When chlorine incorporated in place of oxygen in an amorphous oxide of In, Ga and Zn in the atomic ratio 1:2:1 (charge +1, as a chloride ion, with Cl bonded to Ga at 2.27 Å, Zn at 2.32 Å) is calculated with DFT-r2SCAN (remark: a learned potential made the glass), the highest harmonic wavenumber of the defect's atoms, with the host held is 283 cm-1 and the Bader charge of that Cl is -0.64 e.

We ran PBE0-D3(BJ)//ωB97X-D3(BJ) on the gas-phase dissociation MgH(iPr) → MgH + iPr (remark: not checked against measurements) and found that its bond dissociation energy at 0 K is 1.96 eV.

We ran transition-state theory on rev-vdW-DF2//r2SCAN+rVV10 on the reaction [C2H3O2]* + Hf(MeCp)2Me(OMe) → Me* + [C2H3O2]Hf(MeCp)2(OMe)* (Hf(MeCp)2Me(OMe) = methoxo(methyl)bis(methylcyclopentadienyl)hafnium) at a full inhibitor layer of acetic acid (bound by AcOH → C2H3O2* + ½ H2; 7.6 per nm²) on bare Ru(0001) (1.57 nm² cell, gas at 10 Pa) (remark: not checked against measurements; from a constrained structure, not a true saddle; the final products' energy is unknown; with estimated vibrations) and found that its log10 of the net rate per site in s⁻¹, ignoring competing reactions (150 °C) is -53.0, its log10 of the net rate per site in s⁻¹, ignoring competing reactions (250 °C) is -43.7 and its log10 of the net rate per site in s⁻¹, ignoring competing reactions (350 °C) is -37.4.

When gaseous SnMe2F2 (name: difluorodimethyltin) is calculated with r2SCAN-D4//ωB97X-D3(BJ) (remark: not checked against measurements), the vertical ionization energy is 10.46 eV, the adiabatic ionization energy is 9.86 eV, the adiabatic electron affinity is 0.68 eV and the anion vertical detachment energy is 2.42 eV.

When the Langmuir–Hinshelwood step TaF* + H* → Ta* + HF* on Al-terminated Al3Ta(110) is calculated with RPBE//rev-vdW-DF2 (remark: this method puts whole depositions too far uphill), the reaction energy (each species adsorbed separately) is 1.95 eV.

When a free-standing 0.6 nm diameter [111] nanowire of Mo3Al [Pm-3n] (16 atoms per repeat, as Al4Mo12, 300 K, current along the wire) is calculated with PBEsol + non-self-consistent spin-orbit coupling on rescaled r2SCAN geometries (remark: not checked against measurements; functionals differ widely on its moments; its moments gain little, and may vanish with more k-points; run without spin, though it may be magnetic), the ballistic conductance is 0.827 G₀, the ballistic conductance per cross-sectional area is 0.229 ×10¹⁵ S/m², the ratio to the bulk's ballistic conductance per area is 0.465 and the ratio to the bulk's conductivity (at the same constant relaxation time) is 0.0924.

We ran RPBE on rescaled r2SCAN geometries on a substrate-free layer, 1.75 nm thick, parallel to the (0001) plane of hexagonal molybdenum phosphide [P-6m2, No. 187] (11 atomic layers thick, Mo-terminated top and bottom, top side covered with 5.5 ordered F adatoms per nm², current in the [1-100] direction at 300 K) (remark: not checked against measurements) and found that its ballistic conductance per width (Fermi level shifted by -0.2 eV) is 14.5 G₀/nm, its ballistic conductance per width (Fermi level shifted by -0.1 eV) is 13.4 G₀/nm, its ballistic conductance per width (Fermi level shifted by +0.1 eV) is 13.3 G₀/nm and its ballistic conductance per width (Fermi level shifted by +0.2 eV) is 13.0 G₀/nm.

When an O atom (bonded to 3 In, 1 Ga and 1 Zn; to 2 In, 1 Ga and 1 Zn without the defect; 3.11 Å from the defect) at an O vacancy holding two H (charge 0; as two H on metals; the missing O was bonded to 1 In, 1 Ga and 2 Zn; nearest metals Ga at 1.9 Å, Zn at 2.1 Å, Zn at 3.1 Å, In at 3.3 Å and In at 3.4 Å) in amorphous InGaZnO4 (cooled at 270 K/ps) is calculated with DFT-r2SCAN (remark: such values missed their lab check; a learned potential made the glass; includes a lasting rearrangement of the glass; the sign means little, as η is near 1), the quadrupole coupling C_Q of ¹⁷O is 1.26 MHz and the field-gradient asymmetry η is 0.94.

When gaseous SiF(NHMe) (name: fluoro(methylamido)silicon) is calculated with ωB97M-V without VV10//ωB97X-D3(BJ), the dipole moment is 2.48 D.

When the reaction H2O* → OH* + H* on Rh(111) precovered with 11.9 O per nm² (1.01 nm² cell) is calculated with RPBE//rev-vdW-DF2, the activation barrier from the adsorbed reactant is 1.64 eV, the reverse activation barrier from the separately adsorbed products is 0.20 eV, the energy of the transition state relative to the gas-phase reactant is 1.43 eV and the energy of the transition state less that on the clean surface, both relative to the gas is 0.50 eV.

When the dissociation step HCl(a) → Cl(a) + H(a) on Ni2Si(100) (δ phase, Ni termination, b < a < c) is calculated with RPBE//rev-vdW-DF2 (remark: the saddle is mainly another motion than the bond's breaking), the activation barrier from the adsorbed reactant is 0.05 eV and the energy of the transition state relative to the gas-phase reactant is -0.06 eV.

We ran a collision-limit estimate on ωB97M-V//PBE0-D3(BJ) on the gas-phase reaction GeMe(NH2)3 → GeMe(NH2)2 + NH2 (remark: not checked against measurements) and found that its log10 of an upper bound on the high-pressure rate constant in s⁻¹ (200 °C) is -21.2, its log10 of an upper bound on the high-pressure rate constant in s⁻¹ (300 °C) is -14.2 and its log10 of an upper bound on the high-pressure rate constant in s⁻¹ (400 °C) is -9.3.

When the gas-phase dissociative ionization e⁻ + i-C4H10 → iPr + CH3⁺ + 2 e⁻ (parent molecule: isobutane) is calculated with r2SCAN-D4//ωB97X-D3(BJ), the thermochemical threshold energy at 0 K is 13.43 eV.

We ran LAK on r2SCAN geometries on an O atom (bonded to 1 Ga and 3 Zn; 3.42 Å from the defect) at interstitial H (charge +1; as a hydroxyl; nearest metals Zn at 2.3 Å, Zn at 2.5 Å, Zn at 2.5 Å, In at 2.6 Å and Ga at 2.7 Å) in amorphous In-Ga-Zn oxide (In:Ga:Zn = 1:1:4) (remark: such values missed their lab check; a learned potential made the glass) and found that its quadrupole coupling C_Q of ¹⁷O is 1.94 MHz.

When the reaction Si-O + HF → Si-F + H-O of one molecule with one Si-O bond in amorphous SiO_x (x = 1.5) in a supercell of composition Si44O66 (at one 1.63 Å bond picked as typical, with the attacked Si bonded to 3 O and 1 Si, and the leaving O to 2 Si at an angle of 146° to the bond, at the transition state) is calculated with r2SCAN+rVV10 (remark: the glass is a bond-switching model), the Bader charge of the attacked Si is 2.51 e, the Bader charge of the leaving O is -1.57 e, the Bader charge of the molecule's F is -0.82 e and the Bader charge of the transferred H is 0.69 e.

When the gas-phase dissociation GaF3(PMe3)⁻ (in loosely held pieces) → GaF3⁻ + PMe3 is calculated with ωB97M-V//ωB97X-D3(BJ) (remark: not checked against measurements), the dissociation energy at 0 K is 0.36 eV.

We ran r2SCAN+rVV10 on a freestanding (-111)-oriented monoclinic HfO2 (P21/c) thin film with a thickness of 5 cation layers (surface excess of 1 O per 44 Å² on each side, as peroxo species) (remark: not checked against measurements) and found that its mean bond length of O bound to 2 cations (at the surface) is 1.97 Å, its mean Bader charge of O bound to 2 cations (at the surface) is -1.21 e, its mean bond length of O bound to 3 cations (at the surface) is 2.09 Å, its mean Bader charge of O bound to 3 cations (at the surface) is -1.31 e, its mean bond length of O bound to 4 cations (at the surface) is 2.20 Å and its mean Bader charge of O bound to 4 cations (at the surface) is -1.35 e.

When gallium replacing phosphorus in zincblende indium phosphide [F-43m, No. 216] (spin-polarized, total moment 0 μB at charge state +4 and 1 μB at charge state +3, not the lowest-energy structure but a metastable one at charge state +3) is calculated with DFT-HSE06 (remark: it has rearranged away from the named sites; one charge is never the lowest (negative U); such values missed their lab check), the emission width at 0 K (electron capture at charge +4) is 0.10 eV.

We ran B2GP-PLYP-D3(BJ)//ωB97X-D3(BJ) on F-atom loss on electron ionization of gaseous AlF(NH2)2 (products: Al(NH2)2⁺ + F + 2 e⁻) (remark: not checked against measurements) and found that its thermochemical threshold energy at 0 K is 13.45 eV.

We ran ωB97X-D3(BJ) on gaseous CH3CH2OSiH2NHSiH2NH2 and found that its dipole moment is 2.28 D.

When Sn on As's site in cubic BAs [F-43m] (charge -1) is calculated with DFT-r2SCAN, the distance from Sn to B (the 4 nearest B) is 2.21 Å and the stretching force constant between Sn and B (the 4 nearest B) is 9.5 eV/Å².

We ran HISS on O interstitial near the amorphous HfO2/amorphous InGaZnO4 interface (3.9 Å deep in the a-HfO2 layer measured from interface 1, with bonds to 3 Hf and 1 O when charged +2, and to 3 Hf when charged -2) (remark: one site in one model; not converged with the cell's size; the same calculation in HSE06 missed its lab check) and found that its effective correlation energy U (charge +1) is 0.84 eV and its effective correlation energy U (charge 0) is 0.76 eV.

We ran a collision-limit estimate on ωB97M-V//PBE0-D3(BJ) on the gas-phase reaction Si(NMe2)2(OH)2 → Si(NMe2)2(OH) + OH (remark: not checked against measurements) and found that its log10 of an upper bound on the high-pressure rate constant in s⁻¹ (200 °C) is -44.0, its log10 of an upper bound on the high-pressure rate constant in s⁻¹ (300 °C) is -33.1 and its log10 of an upper bound on the high-pressure rate constant in s⁻¹ (400 °C) is -25.4.

We ran r2SCAN+rVV10 on the removal of one surface atom as AuBr(g) on initially clean Au(100) after adsorption of 11.9 Br atoms per nm² (surface area of 1.34 nm² per cell) (remark: not checked against measurements; a rebuilt layer, which a real surface needn't reach; an upper bound) and found that its removal energy (at the easiest site found, with any ligands taken from the surface) is 2.49 eV.

We ran PBEsol on r2SCAN geometries on interstitial Cs in a-SiCN:H with 39 at.% H (total charge +1, E_F halfway between the band edges, sample mean over cells with the metal at each cell's lowest-energy site) (remark: not checked against measurements; the glass is a bond-switching model; the glass settled further in some cells) and found that its solution energy (against bulk Cs) is -0.74 eV and its solution energy (against a free Cs atom) is -1.52 eV.

We ran ωB97M-V//ωB97X-D3(BJ) on gaseous BMe2I (name: iododimethylborane) (remark: the ion is at best metastable) and found that its B 2p share of the extra electron's orbital in the relaxed anion is 53 %, its H 1s share of the extra electron's orbital in the relaxed anion is 13 %, its B 2s share of the extra electron's orbital in the relaxed anion is 10 %, its I 5p share of the extra electron's orbital in the relaxed anion is 8 %, its share of the extra electron's orbital in the relaxed anion that lies outside the free atoms' occupied shells is 13 % and its root-mean-square radius of the extra electron's orbital in the relaxed anion is 2.1 Å.

We ran r2SCAN+rVV10 on the etch step (*O)2Si(OH)2 + HCl(g) → (*O)2SiCl(OH) + H2O(g) (HCl replacing OH) on amorphous SiO2 with an OH coverage of 4.1 nm⁻² (four-coordinate silicon site, initial bond distances to oxygen 1.60, 1.63, 1.64 and 1.64 Å, 1.45 nm² cell) (remark: this method missed its lab check on barriers; one patch of a glass that a learned potential made; one site of one small amorphous model; the surface is metastable, as it has a lower form) and found that its activation barrier (from the adsorbed state) is 0.82 eV, its transition-state energy (relative to the separated reactants) is 0.49 eV and its reverse barrier (from the adsorbed products) is 0.32 eV.

We ran ωB97M-V without VV10//ωB97X-D3(BJ) on gaseous SeH(SH) (name: hydrido(sulfanyl)selenium) (remark: not checked against measurements) and found that its mean static electronic polarizability is 7.66 Å³.

When one H2O molecule in organosilicate glass (SiCOH) with CH3/Si = 2/3 (Si27C18O45H54 model) (lowest-energy site in one cell, centered 2.23 Å from the nearest atom of the pristine glass, shortest contact H–O 1.88 Å) is calculated with r2SCAN on r2SCAN+rVV10 geometries (remark: not checked against measurements; the glass is a bond-switching model), the solution energy (from the free gas, negative if bound) is -0.33 eV.

When the gas-phase dissociation MnCp(OH)⁻ → MnCp⁻ + OH is calculated with ωB97M-V//ωB97X-D3(BJ) (remark: not checked against measurements), the dissociation energy at 0 K is 3.88 eV.

When the etch reaction ZnF2(s) + 2 HI(g) → ZnI2(g) + 2 HF(g) of solid ZnF2 [P42/mnm] is calculated with RPBE//r2SCAN+rVV10 (remark: only r2SCAN+rVV10 has a lab check's verdict), the overall reaction energy per atom removed is -0.47 eV.

When SiH2Cl2 adsorbed on bare GaAs(110) (coverage 0.74 per nm², intact) is calculated with ωB97M-V//r2SCAN+rVV10 (remark: the same calculation in r2SCAN+rVV10 missed its lab check; at best metastable, as a reacted form is lower in r2SCAN+rVV10), the adsorption energy (negative if bound) is -0.60 eV.